Calculated properties

compound, space group, case, method, result
diopside (calcium magnesium disilicate), -, +2% biaxial strain parallel to (001), PBE+D3(BJ), electron effective mass 0.44 mₑ
Mn2Ag3Na11O9, P3, -, PBE+U, maximum local spin moment 4.510 μB
In2Zn3S6, P3m1, +2.4% biaxial strain parallel to (0001), r²SCAN+D4, strain-induced change in total energy 8.977 meV per atom; average in-plane stress (σxx + σyy)/2 (tensile > 0) 2.673 GPa
Ge5SiN8, R-3m, "-2.4% (0001) biaxial strain, out-of-plane dimension fixed", DFT-PBEsol, strain-induced change in total energy 24.36 meV per atom; average in-plane stress (σxx + σyy)/2 (tensile > 0) -17.70 GPa
Ti2ZrHfO8, Pmm2, uniaxial strain ε = +1.2% along [001], MACE-MPA-0+D3(BJ) (machine-learned potential), atomic volume 13.1 Å³ per atom
In2PAs, I-42d, +1% uniaxial strain along [001], DFT-PBEsol, atomic volume 26.8 Å³ per atom
In2SbAs, P1, -, PET-OMat-S (machine-learned potential), ΔE vs. Cm order 0.847 meV per atom
AlGaP2, P-4m2, -, DFT-PBEsol, incompressibility 86 GPa